H2 adsorbed on Mo(110) already carrying 7.1 CO adsorbates per square nanometre, 1.12 nm² of surface per periodic cell; rev-vdW-DF2; shortest bond from adsorbate H to surface Mo: 1.93 Å; H-H bond length within the adsorbate: 0.85 Å